RbCs₂I₃ (P3̄m1, No. 164) was studied in r²SCAN, where its ΔEf equals -1.88 eV atom⁻¹.
Pb6S2SeTe3 (C2/m) was studied in GGA-PBEsol, where its ΔEf equals -0.45 eV atom⁻¹.
AgCu₃Si₂Se₆ (P1, No. 1) was studied in GGA-PBEsol, where its ΔEf equals -0.25 eV atom⁻¹.
ordered TiNb₀.₅Ta₁.₅N₃ (R3, No. 146) was studied in HSE (remark: doubtful: it includes the strain energy of another functional's geometry), where its ΔEf equals -1.17 eV atom⁻¹.
GaLiSi₂O₆ (C222, No. 21) was studied in HSE, where its ΔEf equals -2.66 eV atom⁻¹.
AlTlPAs (R3m, No. 160) was studied in AM05 (remark: doubtful: it includes the strain energy of another functional's geometry), where its ΔEf equals -0.10 eV atom⁻¹.
Within r²SCAN+SOC, Zr2InZn (P4/mmm) is found to have a ΔEf of -0.35 eV atom⁻¹.
Within HSE, Lu2InSn3O6 (C2/m) is found to have a ΔEf of -2.02 eV atom⁻¹.
CdSr₂Si (Amm2, No. 38) was studied in r²SCAN, where its ΔEf equals -0.38 eV atom⁻¹.
Ni4SnSiO8 (F-43m) was studied in GGA-PBEsol, where its ΔEf equals -1.26 eV atom⁻¹.
ordered KCsS₀.₅Se₀.₅ (P4mm, No. 99) was studied in GGA-PBEsol, where its ΔEf equals -0.95 eV atom⁻¹.
In3GaP4 (Pm) was studied in GGA-PBEsol, where its ΔEf equals -0.24 eV atom⁻¹.
Within GGA-PBEsol, CuSn2 (Fm-3m) is found to have a ΔEf of -0.01 eV atom⁻¹.
HfTiAu (P4/nmm) was studied in vdW-DF-cx (remark: doubtful: it includes the strain energy of another functional's geometry), where its ΔEf equals -0.41 eV atom⁻¹.
Na₂HOCl (P2₁/m, No. 11) was studied in r²SCAN+D3(BJ), where its ΔEf equals -1.75 eV atom⁻¹.
CuW (P4/mmm, No. 123) was studied in PET-OMat-S (machine-learned potential), where its ΔEf equals 0.37 eV atom⁻¹.